{"compound": "Si", "system": "Ge–Se defect pair (Ge_Si–Se_Si), charge 0, atom: Se with 3 Si at 2.49 to 2.53 Å and 1 Ge at 2.68 Å, part of the defect", "method": "r2SCAN ΔSCF", "remark": "such values missed their lab check, which had only other elements; one k-point can split like atoms by about 0.3 eV", "initial-state Se 3d binding-energy shift with respect to the Se_Si defect with charge 0 [eV]": -0.08}